- NaNiVO4 [P4122]: r2SCAN formation energy -2.12 eV/atom
- Mo2InB2 [I-4m2, no. 119]: r2SCAN formation energy -0.32 eV/atom